crystal & case & theory & remark & result \\
\hline
cleavage of adsorbed NH2 into adsorbed NH and one H adatom on the Si-terminated (021) face of TiSi2 in the C49 structure (lattice constants ordered a < c < b) & - & harmonic transition-state theory on r²SCAN+rVV10//rev-vdW-DF2 & the same calculation in rev-vdW-DF2 missed its lab check on barriers & log10 of the forward rate coefficient in s⁻¹ at 200 °C 0.7; log10 of the forward rate coefficient in s⁻¹ at 300 °C 2.9; log10 of the forward rate coefficient in s⁻¹ at 400 °C 4.4; log10(k_rev/s⁻¹) at 300 °C, per site at unit coverages 3.3 \\
the reaction NH* → H* + N* on Si/Ti-terminated Ti5Si3(0001) & - & harmonic transition-state theory on optB88-vdW//rev-vdW-DF2 & the same calculation in rev-vdW-DF2 missed its lab check on barriers; the program warned about an electronic state & log10 of the forward rate coefficient in s⁻¹ at 200 °C 3.4; log10 of the forward rate coefficient in s⁻¹ at 300 °C 5.1; log10 of the forward rate coefficient in s⁻¹ at 400 °C 6.3; log10(k_rev/s⁻¹) at 300 °C, per site at unit coverages -6.0 \\
N atom transfer from adsorbed CH2N to the Si-terminated TaSi2(10-12) surface, leaving CH2* & - & harmonic transition-state theory on RPBE//rev-vdW-DF2 & the surface itself rearranges & log10 of the forward rate coefficient in s⁻¹ at 200 °C 4.1; log10 of the forward rate coefficient in s⁻¹ at 300 °C 5.7; log10 of the forward rate coefficient in s⁻¹ at 400 °C 6.8; log10(k_rev/s⁻¹) at 300 °C, per site at unit coverages 1.0 \\
loss of chlorine to the surface, cyclo[C(CH2CH3)(SiCl2)CHCHCHCH]* → cyclo[C(CH2CH3)(SiCl)CHCHCHCH]* + Cl*, on Ru/Si-terminated CsCl-type RuSi(110) & - & harmonic transition-state theory on r²SCAN+rVV10//rev-vdW-DF2 & the same calculation in rev-vdW-DF2 missed its lab check on barriers & log10 of the forward rate coefficient in s⁻¹ at 200 °C 5.4; log10 of the forward rate coefficient in s⁻¹ at 300 °C 6.6; log10 of the forward rate coefficient in s⁻¹ at 400 °C 7.5; log10(k_rev/s⁻¹) at 300 °C, per site at unit coverages 9.0 \\
the reaction CH3NHC* → CH3NC* + H* on Mo(110) & - & harmonic transition-state theory on r²SCAN+rVV10//rev-vdW-DF2 & the same calculation in rev-vdW-DF2 missed its lab check on barriers & log10 of the forward rate coefficient in s⁻¹ at 200 °C 4.0; log10 of the forward rate coefficient in s⁻¹ at 300 °C 5.6; log10 of the forward rate coefficient in s⁻¹ at 400 °C 6.8; log10(k_rev/s⁻¹) at 300 °C, per site at unit coverages -2.8 \\
reaction Ni(tmeda)Cl2* + SiCl3* → Ni(tmeda)Cl* + SiCl4* on Si-terminated NiSi2(111) & tmeda: tetramethylethylenediamine & harmonic transition-state theory on rev-vdW-DF2 & this method missed its lab check on barriers; close to its periodic image, so may depend on the cell's size; the path may rise further; only an estimate, as no saddle converged & base-10 logarithm of the per-site forward rate constant in s⁻¹ at 200 °C and unit coverages 6.7; base-10 logarithm of the per-site forward rate constant in s⁻¹ at 300 °C and unit coverages 7.6; base-10 logarithm of the per-site forward rate constant in s⁻¹ at 400 °C and unit coverages 8.3; log10(k_rev/s⁻¹) at 300 °C, per site at unit coverages 1.7 \\
the reaction MoOCl4* + Si* → MoOCl3* + SiCl* on Si-terminated tetragonal MoSi2(112) & - & harmonic transition-state theory on rev-vdW-DF2 & this method missed its lab check on barriers; the surface itself rearranges & base-10 logarithm of the per-site forward rate constant in s⁻¹ at 200 °C and unit coverages 5.6; base-10 logarithm of the per-site forward rate constant in s⁻¹ at 300 °C and unit coverages 6.8; base-10 logarithm of the per-site forward rate constant in s⁻¹ at 400 °C and unit coverages 7.7; log10(k_rev/s⁻¹) at 300 °C, per site at unit coverages 0.4 \\
reaction Ru(CH3C(CH)CHC(CH2)CH3)(EtCp)* → Ru(EtCp)* + CH3C(CH)CHC(CH2)CH3* on Ru(10-15) & - & harmonic transition-state theory on rev-vdW-DF2 & this method missed its lab check on barriers; no saddle, as the path falls straight to the products & log10 of the forward rate coefficient in s⁻¹ at 200 °C 2.2; log10 of the forward rate coefficient in s⁻¹ at 300 °C 4.0; log10 of the forward rate coefficient in s⁻¹ at 400 °C 5.3; log10(k_rev/s⁻¹) at 300 °C, per site at unit coverages -1.7 \\
the reaction SiH2I2* → SiHI2* + H* on Si-terminated Mo3Si(110) & - & harmonic transition-state theory on optB88-vdW//rev-vdW-DF2 & the same calculation in rev-vdW-DF2 missed its lab check on barriers; it probably has a faster way to split & log10 of the forward rate coefficient in s⁻¹ at 200 °C 12.4; log10 of the forward rate coefficient in s⁻¹ at 300 °C 12.6; log10 of the forward rate coefficient in s⁻¹ at 400 °C 12.7; log10(k_rev/s⁻¹) at 300 °C, per site at unit coverages 10.3; log10 of the reactive sticking coefficient at 300 °C 0.0 \\
surface reaction AlH(CH3)2I_ads → AlH(CH3)I_ads + CH3_ads at the Al/Sc-terminated (111) surface of Al3Sc & - & harmonic transition-state theory on rev-vdW-DF2 & this method missed its lab check on barriers; only an estimate, as no saddle converged; further bonds break past the saddle & log10 of the forward rate coefficient in s⁻¹ at 200 °C 3.5; log10 of the forward rate coefficient in s⁻¹ at 300 °C 5.2; log10 of the forward rate coefficient in s⁻¹ at 400 °C 6.4; log10(k_rev/s⁻¹) at 300 °C, per site at unit coverages 4.8 \\
surface reaction CH3N(C)CH2_ads → CH3N(C)CH_ads + H_ads on single-crystal W(110) & - & harmonic transition-state theory on rev-vdW-DF2 & this method missed its lab check on barriers & log10 of the forward rate coefficient in s⁻¹ at 200 °C 9.7; log10 of the forward rate coefficient in s⁻¹ at 300 °C 10.3; log10 of the forward rate coefficient in s⁻¹ at 400 °C 10.8; log10(k_rev/s⁻¹) at 300 °C, per site at unit coverages 5.2 \\
surface reaction CHCHCC(C)O_ads → CCHCC(C)O_ads + H_ads on single-crystal Ir(211) & - & harmonic transition-state theory on r²SCAN+rVV10//rev-vdW-DF2 & the same calculation in rev-vdW-DF2 missed its lab check on barriers & log10 of the forward rate coefficient in s⁻¹ at 200 °C 5.8; log10 of the forward rate coefficient in s⁻¹ at 300 °C 7.1; log10 of the forward rate coefficient in s⁻¹ at 400 °C 8.0; log10(k_rev/s⁻¹) at 300 °C, per site at unit coverages 4.9 \\
SiCl4(ads) → SiCl3(ads) + Cl(ads) on Si-terminated PtSi(011) (axes b < a < c) & - & harmonic transition-state theory on r²SCAN+rVV10//rev-vdW-DF2 & the same calculation in rev-vdW-DF2 missed its lab check on barriers & log10 of the forward rate coefficient in s⁻¹ at 200 °C 6.5; log10 of the forward rate coefficient in s⁻¹ at 300 °C 7.5; log10 of the forward rate coefficient in s⁻¹ at 400 °C 8.2; log10(k_rev/s⁻¹) at 300 °C, per site at unit coverages -7.5; log10 of the reactive sticking coefficient at 300 °C -4.7 \\
conversion of adsorbed CHCHCHCHCH and adsorbed oxygen into adsorbed CHCHCHCHC and adsorbed OH on Rh(111) & - & harmonic transition-state theory on r²SCAN+rVV10//rev-vdW-DF2 & the same calculation in rev-vdW-DF2 missed its lab check on barriers; the slab's lower magnetic state isn't used & base-10 logarithm of the per-site forward rate constant in s⁻¹ at 200 °C and unit coverages 0.1; base-10 logarithm of the per-site forward rate constant in s⁻¹ at 300 °C and unit coverages 2.4; base-10 logarithm of the per-site forward rate constant in s⁻¹ at 400 °C and unit coverages 4.1; log10(k_rev/s⁻¹) at 300 °C, per site at unit coverages 1.8 \\
surface reaction H2* → 2 H* over the Al-terminated (100) plane of RuAl & - & harmonic transition-state theory on optB88-vdW//rev-vdW-DF2 & the same calculation in rev-vdW-DF2 missed its lab check on barriers & log10 of the forward rate coefficient in s⁻¹ at 200 °C 0.9; log10 of the forward rate coefficient in s⁻¹ at 300 °C 2.4; log10 of the forward rate coefficient in s⁻¹ at 400 °C 3.4; log10(k_rev/s⁻¹) at 300 °C, per site at unit coverages 1.4; log10 of the reactive sticking coefficient at 300 °C -9.2 \\
I atom transfer from adsorbed Al(CH3)2ClI to the Al-terminated Al3Ta(110) surface, leaving Al(CH3)2Cl* & - & harmonic transition-state theory on optB88-vdW//rev-vdW-DF2 & the same calculation in rev-vdW-DF2 missed its lab check on barriers; an earlier saddle may be higher; only an estimate, as no saddle converged & log10 of the forward rate coefficient in s⁻¹ at 200 °C 10.2; log10 of the forward rate coefficient in s⁻¹ at 300 °C 10.4; log10 of the forward rate coefficient in s⁻¹ at 400 °C 10.5; log10(k_rev/s⁻¹) at 300 °C, per site at unit coverages 8.9 \\
SiF4* → SiF3* + F* on the Ni/Si-terminated NiSi(010) surface (lattice parameters b < a < c) & - & harmonic transition-state theory on r²SCAN+rVV10//rev-vdW-DF2 & the same calculation in rev-vdW-DF2 missed its lab check on barriers & log10 of the forward rate coefficient in s⁻¹ at 200 °C 4.8; log10 of the forward rate coefficient in s⁻¹ at 300 °C 6.0; log10 of the forward rate coefficient in s⁻¹ at 400 °C 6.9; log10(k_rev/s⁻¹) at 300 °C, per site at unit coverages -1.7; log10 of the reactive sticking coefficient at 300 °C -6.7 \\
CH3CH(ads) → CH3C(ads) + H(ads) on Si-terminated IrSi(011) (axes b < a < c) & - & harmonic transition-state theory on RPBE//rev-vdW-DF2 & - & log10 of the forward rate coefficient in s⁻¹ at 200 °C 1.3; log10 of the forward rate coefficient in s⁻¹ at 300 °C 3.4; log10 of the forward rate coefficient in s⁻¹ at 400 °C 4.9; log10(k_rev/s⁻¹) at 300 °C, per site at unit coverages 5.9 \\
elementary step AlFI3* → AlI3* + F* at the Al/Ir-terminated (110) surface of IrAl & - & harmonic transition-state theory on RPBE//rev-vdW-DF2 & a bond is so stretched that an adsorbate may be little more than its pieces; the barrier may be far too high, as the path may not begin at the reactant's lowest pose; only an estimate, as no saddle converged & log10 of the forward rate coefficient in s⁻¹ at 200 °C -5.9; log10 of the forward rate coefficient in s⁻¹ at 300 °C -2.7; log10 of the forward rate coefficient in s⁻¹ at 400 °C -0.4 \\
the reaction Mo(NH3)Cl3* → MoCl3* + NH3* on Mo/N-terminated β-Mo2N(001) & - & harmonic transition-state theory on rev-vdW-DF2 & this method missed its lab check on barriers; the barrier may be far too high, as the path may not begin at the reactant's lowest pose & log10 of the forward rate coefficient in s⁻¹ at 200 °C 4.7; log10 of the forward rate coefficient in s⁻¹ at 300 °C 6.1; log10 of the forward rate coefficient in s⁻¹ at 400 °C 7.0 \\
C2H6* → 2 CH3* on Si-terminated CoSi2(111) & - & harmonic transition-state theory on RPBE//rev-vdW-DF2 & only an estimate, as no saddle converged; the reactant is unbound in this method, so this means little & log10 of the forward rate coefficient in s⁻¹ at 200 °C -11.9; log10 of the forward rate coefficient in s⁻¹ at 300 °C -7.6; log10 of the forward rate coefficient in s⁻¹ at 400 °C -4.6 \\
surface reaction cyclo[C(CH2)CCHCHCH](ads) → cyclo[C(CH)CCHCHCH](ads) + H(ads) on Pt(111) & - & harmonic transition-state theory on rev-vdW-DF2 & this method missed its lab check on barriers & log10 of the forward rate coefficient in s⁻¹ at 200 °C 4.6; log10 of the forward rate coefficient in s⁻¹ at 300 °C 6.2; log10 of the forward rate coefficient in s⁻¹ at 400 °C 7.4; log10(k_rev/s⁻¹) at 300 °C, per site at unit coverages 6.9 \\
CH3OH* → CH3* + OH* on the N-terminated ε-TaN(10-11) surface & - & harmonic transition-state theory on optB88-vdW//rev-vdW-DF2 & the same calculation in rev-vdW-DF2 missed its lab check on barriers & log10 of the forward rate coefficient in s⁻¹ at 200 °C 3.8; log10 of the forward rate coefficient in s⁻¹ at 300 °C 5.4; log10 of the forward rate coefficient in s⁻¹ at 400 °C 6.6; log10(k_rev/s⁻¹) at 300 °C, per site at unit coverages -14.5; log10 of the reactive sticking coefficient at 300 °C 0.0 \\
reaction cyclo[CCHCHCHCH]* → CHCHCHCHC* on Si-terminated ZrSi2(021) (axes c < a < b) & - & harmonic transition-state theory on RPBE//rev-vdW-DF2 & - & log10 of the forward rate coefficient in s⁻¹ at 200 °C 3.3; log10 of the forward rate coefficient in s⁻¹ at 300 °C 5.2; log10 of the forward rate coefficient in s⁻¹ at 400 °C 6.5; base-10 logarithm of the reverse reaction rate constant in s⁻¹ at 300 °C 6.1 \\
conversion of adsorbed H2O and adsorbed chlorine into adsorbed HCl and adsorbed OH on Cu(111) & - & harmonic transition-state theory on r²SCAN+rVV10//rev-vdW-DF2 & the same calculation in rev-vdW-DF2 missed its lab check on barriers & base-10 logarithm of the per-site forward rate constant in s⁻¹ at 200 °C and unit coverages 0.6; base-10 logarithm of the per-site forward rate constant in s⁻¹ at 300 °C and unit coverages 2.7; base-10 logarithm of the per-site forward rate constant in s⁻¹ at 400 °C and unit coverages 4.2; log10(k_rev/s⁻¹) at 300 °C, per site at unit coverages 12.3 \\
dissociation of adsorbed SiCl2SiCl3 to adsorbed SiCl3 and SiCl2 on Si-terminated TiSi(210) (lattice constants b < c < a) & - & harmonic transition-state theory on optB88-vdW//rev-vdW-DF2 & the same calculation in rev-vdW-DF2 missed its lab check on barriers; an earlier saddle may be higher & log10 of the forward rate coefficient in s⁻¹ at 200 °C 5.6; log10 of the forward rate coefficient in s⁻¹ at 300 °C 6.8; log10 of the forward rate coefficient in s⁻¹ at 400 °C 7.6; log10(k_rev/s⁻¹) at 300 °C, per site at unit coverages 2.1 \\
the reaction SiCl2* → SiCl* + Cl* on Si-terminated NbSi2(10-12) & - & harmonic transition-state theory on RPBE//rev-vdW-DF2 & - & log10 of the forward rate coefficient in s⁻¹ at 200 °C 9.6; log10 of the forward rate coefficient in s⁻¹ at 300 °C 10.1; log10 of the forward rate coefficient in s⁻¹ at 400 °C 10.4; log10(k_rev/s⁻¹) at 300 °C, per site at unit coverages 4.7; log10 of the reactive sticking coefficient at 300 °C 0.0 \\
adsorbed WCl6 + adsorbed H → adsorbed WCl5 + adsorbed HCl on Si-terminated tetragonal WSi2(112) & - & harmonic transition-state theory on RPBE//rev-vdW-DF2 & only an estimate, as no saddle converged & base-10 logarithm of the per-site forward rate constant in s⁻¹ at 200 °C and unit coverages -0.1; base-10 logarithm of the per-site forward rate constant in s⁻¹ at 300 °C and unit coverages 2.1; base-10 logarithm of the per-site forward rate constant in s⁻¹ at 400 °C and unit coverages 3.7; log10(k_rev/s⁻¹) at 300 °C, per site at unit coverages 7.8 \\
reaction Al(C2H5)* + H* → Al* + C2H6* on Al-terminated θ-CuAl2(001) & - & harmonic transition-state theory on r²SCAN+rVV10//rev-vdW-DF2 & the same calculation in rev-vdW-DF2 missed its lab check on barriers; a lower minimum lies just before the saddle & base-10 logarithm of the per-site forward rate constant in s⁻¹ at 200 °C and unit coverages -2.9; base-10 logarithm of the per-site forward rate constant in s⁻¹ at 300 °C and unit coverages -0.3; base-10 logarithm of the per-site forward rate constant in s⁻¹ at 400 °C and unit coverages 1.6 \\
SiCH3(a) → CH3(a) + Si(a) on the Co(0001) facet & - & harmonic transition-state theory on optB88-vdW//rev-vdW-DF2 & the same calculation in rev-vdW-DF2 missed its lab check on barriers & log10 of the forward rate coefficient in s⁻¹ at 200 °C -1.4; log10 of the forward rate coefficient in s⁻¹ at 300 °C 1.0; log10 of the forward rate coefficient in s⁻¹ at 400 °C 2.7; log10(k_rev/s⁻¹) at 300 °C, per site at unit coverages 6.7 \\
reaction between adsorbed Rh(CH3CH(CH2)CH3)(PF3)2 and adsorbed atomic hydrogen giving adsorbed Rh(PF3)2 and CH3CH(CH3)CH3 on the (110) surface of RhAl terminated by aluminum and rhodium & - & harmonic transition-state theory on optB88-vdW//rev-vdW-DF2 & the same calculation in rev-vdW-DF2 missed its lab check on barriers & base-10 logarithm of the per-site forward rate constant in s⁻¹ at 200 °C and unit coverages 9.3; base-10 logarithm of the per-site forward rate constant in s⁻¹ at 300 °C and unit coverages 10.0; base-10 logarithm of the per-site forward rate constant in s⁻¹ at 400 °C and unit coverages 10.4; log10(k_rev/s⁻¹) at 300 °C, per site at unit coverages 1.9 \\
dissociation step *CNC(CH2)NC → *CH2CNC + *CN on the (100) facet of CoSi terminated by both Co and Si & - & harmonic transition-state theory on optB88-vdW//rev-vdW-DF2 & the same calculation in rev-vdW-DF2 missed its lab check on barriers & log10 of the forward rate coefficient in s⁻¹ at 200 °C 0.9; log10 of the forward rate coefficient in s⁻¹ at 300 °C 2.9; log10 of the forward rate coefficient in s⁻¹ at 400 °C 4.3; log10(k_rev/s⁻¹) at 300 °C, per site at unit coverages 2.3 \\